Calculated properties

ScTiFeCo3GaAl (space group R3m) | r2SCAN | shear modulus μ: 85 GPa | elastic modulus (E): 211 GPa
Be19Rh40Si21 (space group P4/mmm) | r2SCAN | shear modulus μ: 107 GPa | elastic modulus (E): 282 GPa
ordered CrSeI0.5Br0.5 (space group Pmm2) | r2SCAN+rVV10 | shear modulus μ: 22 GPa | elastic modulus (E): 53 GPa
Sr2Al2TiO7 (space group P-421m) | r2SCAN | shear modulus μ: 44 GPa | elastic modulus (E): 114 GPa
Pd5TiSe (space group P4/mmm) | r2SCAN | shear modulus μ: 46 GPa | elastic modulus (E): 125 GPa
MgCN2 (space group R-3m) | r2SCAN+rVV10 | shear modulus μ: 27 GPa | elastic modulus (E): 74 GPa
CsSrFe3O6 (space group P21) | r2SCAN+U | shear modulus μ: 24 GPa | elastic modulus (E): 63 GPa
HfN2 (space group I4/mcm) | r2SCAN | shear modulus μ: 183 GPa | elastic modulus (E): 454 GPa
Mn2Li2GeO5 (space group Cmc21) | r2SCAN+U | shear modulus μ: 32 GPa | elastic modulus (E): 84 GPa
TaTi3C4 (space group Pm-3m) | r2SCAN | shear modulus μ: 217 GPa | elastic modulus (E): 520 GPa
Li3Mn2Ga2Te7 (space group C2) | r2SCAN | shear modulus μ: 8 GPa | elastic modulus (E): 22 GPa
V3MnFe2 (space group P-3m1) | r2SCAN | shear modulus μ: 95 GPa | elastic modulus (E): 223 GPa
Re2Mo6WC9 (space group P-6m2) | r2SCAN | shear modulus μ: 279 GPa | elastic modulus (E): 674 GPa
SrFe2TeO6 (space group Cmc21) | r2SCAN | shear modulus μ: 42 GPa | elastic modulus (E): 110 GPa
Al2Co13Y3 (space group Cmmm) | r2SCAN | shear modulus μ: 52 GPa | elastic modulus (E): 139 GPa
chalcopyrite SnZnN2 | PBEsol | shear modulus μ: 65 GPa | elastic modulus (E): 170 GPa